DFT results

Crystal & Case & Method & Remark & Result \\
\hline
aluminum nitride (AlN) & ($\mathrm{Ge_{Al}}$ + $\mathrm{Ti_{Al}}$) complex, charge +1, spin 1/2, about Cs symmetry, nucleus: N with 3 Al at 1.85 to 1.89 Å and 1 Ti at 2.03 Å, 2.03 Å from the atom with the most spin & r2SCAN on HSE06 geometries & in a test radical the isotropic part was over 25% off the all-electron value & isotropic part of the nitrogen-14 hyperfine tensor 0.14 MHz; ¹⁴N dipolar HFCC A$_{dip}$ (A∥ = A$_{iso}$ + 2A_dip) 1.49 MHz \\
c-BN & ($\mathrm{Si_{B}}$ + $\mathrm{V_{B}}$) complex, charge +1, spin 3/2, about Cs symmetry, nucleus: N with 2 B at 1.52 Å and 1 Si at 1.65 Å, 2.6 Å from the atom with the most spin & PBEsol on HSE06 geometries & - & isotropic part of the nitrogen-14 hyperfine tensor 15.3 MHz; ¹⁴N dipolar HFCC A$_{dip}$ (A∥ = A$_{iso}$ + 2A_dip) 5.14 MHz; ¹⁴N quadrupole coupling constant e²qQ/h -0.71 MHz; Voronoi spin population of the atom 0.316 electrons \\
gallium nitride (GaN) & $\mathrm{Ru_{i}}$, charge +1, spin 1/2, about Cs symmetry, nucleus: N with 4 Ga at 1.90 to 2.07 Å and 1 Ru at 2.33 Å, 2.33 Å from the atom with the most spin & r2SCAN on HSE06 geometries & this charge is never the stable one; in a test radical the isotropic part was over 25% off the all-electron value & isotropic part of the nitrogen-14 hyperfine tensor 50.4 MHz; ¹⁴N dipolar HFCC A$_{dip}$ (A∥ = A$_{iso}$ + 2A_dip) 3.60 MHz \\
sinoite (Si$_{2}$N$_{2}$O) & $\mathrm{Co_{Si}}$, charge +1, spin 3, about C1 symmetry, nucleus: N with 2 Si at 1.75 to 1.76 Å and 1 Co at 1.91 Å, 1.91 Å from the atom with the most spin & r2SCAN on HSE06 geometries & in a test radical the isotropic part was over 25% off the all-electron value & isotropic part of the nitrogen-14 hyperfine tensor 13.1 MHz; ¹⁴N dipolar HFCC A$_{dip}$ (A∥ = A$_{iso}$ + 2A_dip) 3.45 MHz \\
β-Si$_{3}$N$_{4}$ & ($\mathrm{Ge_{Si}}$ + $\mathrm{P_{Si}}$) complex, charge 0, spin 1/2, about C1 symmetry, nucleus: N with 2 Si at 1.66 to 1.69 Å and 1 Ge at 1.88 Å, 1.88 Å from the atom with the most spin & HSE06 & this charge is never the stable one & isotropic part of the nitrogen-14 hyperfine tensor 77.4 MHz; ¹⁴N dipolar HFCC A$_{dip}$ (A∥ = A$_{iso}$ + 2A_dip) 6.48 MHz; ¹⁴N quadrupole coupling constant e²qQ/h -2.05 MHz; η 0.32; Voronoi spin population of the atom 0.148 electrons; site-projected net spin of s character (PAW sphere) 0.025 electrons \\